Computed values

Calculations on Ac1 Cs1 Se2 [P6<sub>3</sub>/mmc] (-0.8% (11-20) biaxial strain) with r2SCAN (remark: without LO-TO splitting) yield a top optical phonon of 168 cm-1.